| formula | symmetry | system | method | average DOS within approximately ±0.4 eV of the Fermi level [states/eV per atom] | maximum local spin moment [Bohr magnetons] | strain-induced change in total energy [meV atom⁻¹] | mean biaxial stress (tension positive) [GPa] |
|---|---|---|---|---|---|---|---|
| tetragonal MnCuAlSn | P4mm, no. 99 | biaxially strained by +3.6% in the (001) plane, cell otherwise fixed | PBEsol | 0.564 | 2.714 | 23.36 | 6.391 |